First-principles data

Q: What does ωB97X-D3(BJ) give for the reactant complex of the gas-phase reaction Hf(CH3O)3Cp + SiH(OSiH3)3 → Hf(Si(OSiH3)3)(CH3O)2Cp + CH3OH (singlet; second reactant: a molecular model of a hydride; surface modeled: silica)?
A: The hydrogen–oxygen distance for the bond that the reaction forms is 2.63 Å and the Mayer bond order of the H–O bond formed in the reaction is 0.00.

Q: What does r²SCAN+rVV10 give for the reaction Ge2H6(g) → GeH3* + GeH3* (dissociative adsorption; GeH3 goes to the Ge atom and GeH3 to the Si atom) at neighbouring atoms of two dimers in one row (bare Si and bare Ge) on otherwise H-terminated Si(001)-(2×1) (surface supercell of 2.36 nm²) (remark: this method missed its lab check on barriers)?
A: The activation barrier from the adsorbed state is 0.57 eV, the ΔETS with reactants at infinite separation as reference is 0.02 eV and the reverse activation barrier Ea(rev) is 2.60 eV.

Task: estimate the HSE06-D3(BJ)//r²SCAN+rVV10 result for SnCl4 adsorbed on amorphous Si2N2O with 1.7 NH2, 3.4 OH and 3.4 NH per nm² (1.18 nm² cell) (remark: not checked against measurements; one patch of a glass that a learned potential made; the slab has a lower form).
Answer: adsorption energy of the intact molecule, negative when bound -1.36 eV

Task: estimate the r²SCAN-D4//ωB97X-D3(BJ) result for the gas-phase ion-pair formation e⁻ + Zn(NiPr2) → Zn⁺ + NiPr2⁻ + e⁻ (remark: not checked against measurements).
Answer: thermodynamic energy threshold E_thr at 0 K 9.33 eV

Task: estimate the PBEsol + Boltzmann transport with electron-phonon scattering result for CsCl-type RuAl (remark: the same calculation in r2SCAN missed its lab check).
Answer: ρph(295 K) 6.47 micro-ohm cm and carrier mean free path of the electrons at 295 K, as the ρλ product over the electron-phonon resistivity 8.54 nm

Task: estimate the DD-RSH-CAM result for a boron-for-oxygen substitution in B1 MgO (remark: the host's gap may be too wide).
Answer: charge-state transition level (−/2−) referenced to the VBM 7.22 eV, charge-state transition level (−/2−) under the CBM 1.31 eV, charge-state transition level (2−/3−) referenced to the VBM 8.07 eV and charge-state transition level (2−/3−) under the CBM 0.45 eV

Task: estimate the r²SCAN+rVV10//rev-vdW-DF2 result for the reaction RuF* → Ru* + F* on Ru/Si-terminated CsCl-type RuSi(110) (remark: the same calculation in rev-vdW-DF2 missed its lab check).
Answer: activation barrier relative to the adsorbed reactant 0.81 eV

Q: What does r²SCAN give for a sodium-for-copper substitution adjacent to the hydrogen interstitial in cuprite Cu2O (0 charge state, slightly distorted from Cs to C1 symmetry)?
A: The interatomic distance d_H–Cu from the defect H, averaged over 3 adjacent Cu atoms is 1.772 Å and the net integrated spin magnetization is 1 Bohr magnetons.

Q: What does r²SCAN+rVV10 give for the reaction Y-O + H2O → Y-OH + H-O of one molecule with one Y-O bond in amorphous Y2Si2O7 network (at one 2.32 Å bond picked for a low transition state, with the attacked Y bonded to 8 O, and the leaving O to 1 Si and 2 Y at angles of 100° and 163° to the bond, before the molecule comes) (remark: a learned potential made the glass)?
A: The Bader charge on the attacked Y atom is 2.32 e and the net atomic charge of the leaving O from Bader analysis is -1.56 e.

Q: What does r²SCAN+rVV10 give for Se adsorbed on free-standing monolayer 1T-PtSe2?
A: The most stable charge state for EF at midgap is 0.00 e.

Q: What does PBEsol (partly with r²SCAN force constants) + T-matrix and Boltzmann transport give for a strontium-for-carbon substitution in 3C-SiC (F-43m) (charge +4, defect conc. 1E20 cm-3, w/o free-carrier scattering) (remark: the same calculation in r2SCAN missed its lab check on dopants that give free carriers; the defect's scattering is probably a little low; from a small supercell, whose images affect the defect strongly; rough, as an atom is too loosely held to be harmonic)?
A: The κL (300 K, defect IFC perturbation only) is 161 W m⁻¹ K⁻¹.

Q: What does LDA on rescaled PBEsol geometries give for the type-B ledge (close-packed, with a triangular microfacet as its riser) on the (111)-oriented surface of NiSi2 (fluorite phase, stoichiometric monolayer step from vicinal (553), unreconstructed 14.3 Å terraces topped by an intact Si-Ni-Si triple layer, PBEsol-preferred edge termination at the middle of the chemical potential range, its most undercoordinated atom Ni with 6 neighbors) (remark: the same calculation in r2SCAN+rVV10 missed its lab check; not converged with the slab's thickness or the k-mesh)?
A: The energy to form one repeat length of step edge is 396 meV and the step energy per unit length is 104.3 meV/Å.

Task: estimate the r²SCAN result for the polar Pca2₁ phase of Hf0.5Zr0.5O2 with 6.25 cat.% Sc and 6.25 cat.% Ta (cell and ions relaxed to zero stress, single Hf14Zr14Sc2Ta2O64 SQS cell, single-domain state, 1 along the long axis, 3 along P measured from the fluorite phase) (remark: not checked against measurements).
Answer: elastic constant C44 90 GPa, elastic constant C55 86 GPa and elastic constant C66 127 GPa

Q: What does RPBE-D3//r²SCAN+rVV10 give for RuCp2 adsorbed on amorphous HfO2 with 6.7 OH per nm² (adsorbed without dissociation, 0.84/nm²) (remark: not checked against measurements; one small patch, and a learned potential made the glass)?
A: The ΔE_ads (negative means binding) is -1.10 eV.

Task: estimate the r²SCAN-D4//ωB97X-D3(BJ) result for gaseous COI2 (name: diiodooxocarbon) (remark: not checked against measurements).
Answer: vertical electron affinity EA_v 1.09 eV, adiabatic electron affinity 2.53 eV and vertical electron detachment energy of the anion 3.51 eV

Task: estimate the r²SCAN result for a freestanding 0.9 nm thick membrane with (0001) surface orientation, made of Pd2Si (P-62m) (5 atomic planes, top and bottom Pd/Si-terminated and truncated 1.75 Å above the next Pd/Si plane) (remark: this method missed its lab check on elements' work functions).
Answer: WF 4.40 eV

Q: What does r²SCAN+rVV10 give for the etch step (*Ge)(*GeH)2GeH + H2O(g) → (*Ge)(*GeH)GeH(OH) + *GeH2 (H2O breaking the Ge-Ge chain bond) on hydrogen-terminated germanium (110) with one Ge-H bond per top-layer atom (in-plane cell area of 1.36 nm²) (remark: this method missed its lab check on barriers)?
A: The energy barrier from the adsorbed reactants to the transition state is 1.83 eV, the saddle-point energy relative to the separated-reactant asymptote is 1.68 eV, the backward barrier is 0.74 eV and the Ea,overall (largest value of later-state energy minus earlier-state energy) is 1.83 eV.

Q: What does BEEF-vdW on rescaled rev-vdW-DF2 geometries give for bromine replacing one silicon atom 4.5 Å beneath the tetragonal MoSi2(110) surface terminated by molybdenum and silicon (remark: the same calculation in rev-vdW-DF2 missed its lab check on pure metals)?
A: The Br-for-Si substitutional energy with μ(Br) = E(HBr, gas) − ½E(H2, gas) and μ(Si) = E(solid Si) per atom is 4.40 eV.

Task: estimate the r²SCAN+rVV10 result for the reaction Si-C + H2 → Si-H + H-C of one molecule with one Si-C bond in CH2-bridged OSG (SiCOH) with CH2 at 25% of the bridging sites (modeled as Si32C16O48H32) (lowest-lying among such bonds considered) (remark: this method missed its lab check on reaction energies; the glass is a bond-switching model).
Answer: ΔEr with respect to the isolated gas molecule and the empty glass host (exothermic if < 0) -0.14 eV

Q: What does r²SCAN give for a Si vacancy near the interface of HfO2/SiO2 on Si0.75Ge0.25(001) strained to Si (1.7 Å into the Si0.75Ge0.25 from interface 1, the upper (001) face of Si0.75Ge0.25 against SiO2, at a site bonded to 1 Ge + 3 Si) (remark: one site in one model; one charge is only metastable; a nearby site is lower; a lower state of another sort isn't counted; includes a wider rearrangement of the stack; the same calculation in HSE06 missed its lab check)?
A: The +1/0 trap level above the Si0.75Ge0.25 valence band edge is -0.50 eV.

Task: estimate the LC-ωPBE-D3(BJ)/SMD//B3LYP-D4 result for the aqueous cleavage of the Ga-P bond of Ga(OH)2(H2O)-PH2 (a cluster model of GaP) by HF (no further explicit waters, etchant at 1 mol/L, a path on which the metal first binds the new group) (remark: this method missed its lab check; includes the metal's uptake of water; the metal may hold too few waters).
Answer: Gibbs energy change ΔG for forming the prereaction complex from the separated reactants at 25 °C -14.3 kJ/mol, free energy of TS1 (Ga–F formation with H transfer) relative to the isolated reactants at 25 °C 18.7 kJ/mol, ΔG for forming the first intermediate, with the bond unbroken and a new non-water ligand on the metal, from the separate reactants at 25 °C -37.9 kJ/mol, ΔG(TS2, 2 H transfers) vs. separated reactants at 25 °C 27.9 kJ/mol, Gibbs free energy of the second intermediate (bond intact, new non-water ligand on the metal) relative to the separated reactants at 25 °C -35.2 kJ/mol and G(TS3, Ga-P breaking) − ΣG(isolated reactants) at 25 °C -1.0 kJ/mol

Task: estimate the r²SCAN-D4//ωB97X-D3(BJ) result for dissociative electron capture by gaseous TeO2Br2 to give TeO2Br + Br⁻ (remark: not checked against measurements).
Answer: thermodynamic energy threshold E_thr at 0 K -1.68 eV

Task: estimate the HSE result for an arsenic-for-zirconium substitution in monoclinic ZrO2 (net charge -1 e).
Answer: As–O distance (4th nearest O atom) 2.55 Å, spring constant along the line from arsenic to the 4th closest oxygen atom -1.1 eV/Å², As–O distance (5th nearest O atom) 2.60 Å, spring constant along the line from arsenic to the 5th closest oxygen atom -1.4 eV/Å², As–O distance (6th nearest O atom) 2.62 Å and spring constant along the line from arsenic to the 6th closest oxygen atom -1.0 eV/Å²

Q: What does B2GP-PLYP-D3(BJ)//ωB97X-D3(BJ) give for the gas-phase dissociative ionization e⁻ + GaMe(dmae) → Ga(dmae) + CH3⁺ + 2 e⁻ (dmae: 2-dimethylaminoethoxo) (remark: not checked against measurements)?
A: The thermodynamic energy threshold E_thr at 0 K is 10.82 eV.